Computed values

crystal  space group  system  theory  remark  electron affinity [eV]
MgV2O2F8  #12  isolated sheet, 2 monolayers  HISS  -  5.54
(11-20)-oriented CsAcS2 surface  #166  film thickness 4.4 Å  PBEsol  -  1.77
(010)-oriented In2AlBSb4 surface  #8  film thickness 10.7 Å  HSE06  -  4.08
SbGaSe2Te  -  isolated sheet  PBEsol  doubtful  4.84
(010)-oriented Ba2ThCu2S5 surface  #12  film thickness 8.1 Å  r²SCAN  -  2.66
(100)-oriented Ca2NbN3 surface  #15  film thickness 9.2 Å  PBEsol  -  2.82
(100)-oriented lanthanum oxybromide surface  #129  film thickness 12.3 Å  HSE06  -  1.42
Rb2NiH4  -  (100)-cut slab, ca. 9 Å thick, in the ordered crystal's own setting, outermost H sites occupied by Cl  r²SCAN  -  3.81
(100)-oriented CaBiS2Br surface  #12  film thickness 13.2 Å  LDA  -  4.55
MnAs2F12  #2  isolated sheet, 2 monolayers  HSEsol  -  5.02
(110)-oriented K2Li2SnTe4 surface  #42  film thickness 13.0 Å  r²SCAN  -  4.05
(10-11)-oriented BaCa2P2 surface  #164  film thickness 14.5 Å  r²SCAN  -  1.58